Relaxed structures from a DFT study of the gas-phase ligand exchange MoH2Cl2 + BH3 → MoH3Cl + BH2Cl

They can include metastable forms and fragments. Learned potentials proposed many of the starting structures.

The reactants' complex (1 B, 2 Cl, 5 H and 1 Mo atoms, triplet), relaxed in ωB97X-D3(BJ):
9
pbc="F F F"
Mo -0.005 0.197 0.885
Cl 0.16 2.347 1.483
Cl 0.57 -1.417 2.323
H -1.631 0.074 1.126
H -0.488 0.748 -0.88
B 0.236 -0.25 -1.234
H 1.398 -0.042 -0.867
H 0.043 -0.526 -2.375
H -0.283 -1.132 -0.46
